Simulation summary

crystal, space group, method, remark, "energy of mixing ΔE_mix (reference states: TaNbN2 and TaNbC2, both in space group P-6m2) [meV/atom]"
trigonal Ta2Nb2CN3, P3m1, GGA-PBEsol, doubtful: the cell and its end members may not have kept one structure, -24.64